At the rev-vdW-DF2//r2SCAN+rVV10 level, the reaction MoCl5 → MoCl4* + Cl* at a full inhibitor layer of aniline (bound by aniline → C6H6N* + H*; 3.6 per nm²), less one molecule per cell, on unpassivated (111)-oriented CoSi2 with a terminal Si-Co-Si trilayer (1.10 nm² surface unit cell) (remark: not checked against measurements; from a constrained structure, not a true saddle) shows a transition-state energy (relative to the separated reactants) of -1.28 eV, an activation barrier (from the adsorbed state) of 0.51 eV and a shift of the transition-state energy by the inhibitor (inhibited less uninhibited surface, each at its best site) of 1.08 eV. At the r2SCAN+rVV10 level, the reaction [C4H9S]* + SiH3(NSi2H6) → NSi2H6* + [C4H9S]SiH3 at a full inhibitor layer of butanethiol (bound by BuSH → C4H9S* + ½ H2; 6.1 per nm²), less one molecule per cell, on clean copper (111) surface (1.48 nm² surface unit cell) (remark: not checked against measurements; an unconfirmed saddle; other bonds change too) shows a transition-state energy (relative to the separated reactants) of 1.55 eV and an activation barrier (from the adsorbed state) of 2.02 eV.